LAK on r²SCAN geometries gives an O atom (bonded to 2 In and 1 Ga; 3.34 Å from the defect) at interstitial H (charge -1; as H on metal; nearest metals Zn at 1.7 Å, In at 2.0 Å, Ga at 3.0 Å, In at 3.3 Å and Zn at 3.4 Å) in amorphous oxide with a metal composition of In:Ga:Zn = 3:2:1 (remark: such values missed their lab check; a learned potential made the glass; usually not the lowest form at this charge; includes a lasting rearrangement of the glass) a ¹⁷O QCC (C_Q) of 5.64 MHz. LAK on r²SCAN geometries gives an O atom (neighbours Ga at 1.81 Å (which has 4 O), Ga at 1.84 Å (5 O), Zn at 2.06 Å (4 O); 3.53 Å from the defect) at an O vacancy (charge 0; the missing O was bonded to 2 Ga and 1 Zn; nearest metals Ga at 1.4 Å, Ga at 1.6 Å, Zn at 2.4 Å, Ga at 3.1 Å and Ga at 3.3 Å) in amorphous Ga-Zn mixed oxide with a molar Ga-to-Zn ratio of 2:1 (remark: such values missed their lab check; a learned potential made the glass) a ¹⁷O QCC (C_Q) of -4.36 MHz and an asymmetry parameter of the nuclear quadrupole interaction of 0.85. LAK on r²SCAN geometries gives an O atom (bonded to 1 Ga and 2 Zn; 3.02 Å from the defect) at an O vacancy (charge +2; the missing O was bonded to 1 Ga and 3 Zn; nearest metals Zn at 1.8 Å, Zn at 2.1 Å, Zn at 2.3 Å, Ga at 2.5 Å and Zn at 3.2 Å) in amorphous Ga-Zn mixed oxide with a molar Ga-to-Zn ratio of 1:5 (remark: such values missed their lab check; a learned potential made the glass) a ¹⁷O QCC (C_Q) of 4.40 MHz. r²SCAN gives an O atom (bonded to 1 In, 1 Ga and 1 Zn; 3.91 Å from the defect) at an O vacancy holding one H (charge -1; as H on metal; the missing O was bonded to 2 Ga and 2 Zn; nearest metals Ga at 1.6 Å, Zn at 1.7 Å, Zn at 2.0 Å, Ga at 2.5 Å and Zn at 3.4 Å) in amorphous InGaZnO4 (cooled at 3 K/ps) (remark: such values missed their lab check; a learned potential made the glass; it may ionize in a larger cell; metals trap two of the electrons, and in HSE06 such forms are almost never as stable as charge +1) a ¹⁷O QCC (C_Q) of 4.92 MHz and an asymmetry parameter of the nuclear quadrupole interaction of 0.66. r²SCAN predicts that an O atom (bonded to 4 Zn at 1.96 to 2.06 Å) in amorphous Ga-Zn mixed oxide with a molar Ga-to-Zn ratio of 1:2 (defect-free, quenched sample 3) (remark: such values missed their lab check; a learned potential made the glass) has a ¹⁷O QCC (C_Q) of 2.91 MHz and an asymmetry parameter of the nuclear quadrupole interaction of 0.76. HSE06 on r²SCAN geometries gives an O atom (bonded to 3 Ga at 1.84 to 2.05 Å) in amorphous Ga-Zn mixed oxide with a molar Ga-to-Zn ratio of 5:1 (defect-free, quenched sample 8) (remark: such values missed their lab check; a learned potential made the glass) a ¹⁷O QCC (C_Q) of 5.37 MHz. HSE06 on r²SCAN geometries predicts that an O atom (bonded to 3 In and 1 Zn at 1.99 to 2.21 Å) in amorphous oxide with a metal composition of In:Ga:Zn = 3:1:1 (defect-free, quenched sample 7) (remark: such values missed their lab check; a learned potential made the glass) has a ¹⁷O QCC (C_Q) of -1.69 MHz. HSE06 on r²SCAN geometries gives an O atom (bonded to 4 Ga; 2.86 Å from the defect) at an O vacancy holding one H (charge +1; as H on metal; the missing O was bonded to 3 Ga; nearest metals Ga at 1.8 Å, Ga at 2.0 Å, Ga at 2.1 Å, Ga at 3.1 Å and Ga at 3.6 Å) in amorphous In-Ga oxide (In:Ga = 1:5) (remark: such values missed their lab check; a learned potential made the glass) a ¹⁷O QCC (C_Q) of -5.15 MHz. LAK on r²SCAN geometries gives an O atom (bonded to 4 In; 3.26 Å from the defect) at an O vacancy (charge 0; the missing O was bonded to 3 In; nearest metals In at 2.3 Å, In at 2.3 Å, In at 2.4 Å, In at 2.8 Å and In at 3.2 Å) in amorphous In-Zn oxide (In:Zn = 5:1) (remark: such values missed their lab check; a learned potential made the glass) a ¹⁷O QCC (C_Q) of 1.83 MHz. HSE06 on r²SCAN geometries predicts that an O atom (bonded to 1 In and 3 Zn at 1.96 to 2.13 Å) in amorphous In-Zn mixed oxide with a molar In-to-Zn ratio of 1:2 (defect-free, quenched sample 7) (remark: such values missed their lab check; a learned potential made the glass) has a ¹⁷O QCC (C_Q) of 4.84 MHz. HSE06 on r²SCAN geometries predicts that an O atom (bonded to 1 In, 1 Ga and 1 Zn; 3.78 Å from the defect) at an O vacancy holding two H (charge 0; as two H on metals; the missing O was bonded to 2 In and 2 Ga; nearest metals Ga at 2.2 Å, In at 2.3 Å, In at 2.4 Å, Ga at 2.5 Å and In at 3.4 Å) in amorphous oxide with a metal composition of In:Ga:Zn = 2:3:1 (remark: such values missed their lab check; a learned potential made the glass) has a ¹⁷O QCC (C_Q) of 5.26 MHz. LAK on r²SCAN geometries gives an O atom (bonded to 4 Zn; 3.21 Å from the defect) at an O vacancy holding one H (charge -1; as H on metal; the missing O was bonded to 3 In and 1 Zn; nearest metals In at 2.0 Å, In at 2.1 Å, Zn at 2.4 Å, Zn at 3.2 Å and Zn at 3.2 Å) in amorphous oxide with a metal composition of In:Ga:Zn = 2:1:3 (remark: such values missed their lab check; a learned potential made the glass; it may ionize in a larger cell; metals trap two of the electrons, and in HSE06 such forms are almost never as stable as charge +1; includes a lasting rearrangement of the glass) a ¹⁷O QCC (C_Q) of 1.73 MHz. LAK on r²SCAN geometries predicts that an O atom (bonded to 2 In, 1 Ga and 1 Zn; 3.15 Å from the defect) at interstitial H (charge +1; as a hydroxyl; nearest metals Zn at 2.5 Å, In at 2.8 Å, In at 2.9 Å, In at 2.9 Å and In at 3.0 Å) in amorphous oxide with a metal composition of In:Ga:Zn = 10:1:1 (remark: such values missed their lab check; a learned potential made the glass) has a ¹⁷O QCC (C_Q) of -2.22 MHz. HSE06 on r²SCAN geometries predicts that an O atom (bonded to 3 In and 1 Ga; 3.49 Å from the defect) at an O vacancy (charge 0; the missing O was bonded to 3 Ga; nearest metals Ga at 1.5 Å, Ga at 1.6 Å, Ga at 2.4 Å, In at 3.4 Å and Ga at 3.4 Å) in amorphous In-Ga oxide (In:Ga = 1:1) (remark: such values missed their lab check; a learned potential made the glass) has a ¹⁷O QCC (C_Q) of -2.23 MHz. HSE06 on r²SCAN geometries gives an O atom (bonded to 3 In; 3.06 Å from the defect) at an O vacancy (charge +2; the missing O was bonded to 3 In; nearest metals In at 2.3 Å, In at 2.3 Å, In at 2.6 Å, In at 3.0 Å and In at 3.5 Å) in In2O3 in the amorphous state (remark: such values missed their lab check; a learned potential made the glass; includes a lasting rearrangement of the glass) a ¹⁷O QCC (C_Q) of 3.46 MHz. LAK on r²SCAN geometries predicts that an O atom (neighbours Ga at 1.81 Å (which has 4 O), Ga at 1.85 Å (4 O), In at 2.52 Å (6 O); 2.66 Å from the defect) at interstitial H (charge -1; as H on metal; nearest metals Zn at 1.6 Å, Ga at 2.2 Å, Ga at 2.6 Å, Ga at 3.0 Å and Zn at 3.1 Å) in amorphous oxide with a metal composition of In:Ga:Zn = 1:1:4 (remark: such values missed their lab check; a learned potential made the glass; usually not the lowest form at this charge; includes a lasting rearrangement of the glass) has a ¹⁷O QCC (C_Q) of 3.91 MHz and an asymmetry parameter of the nuclear quadrupole interaction of 0.64.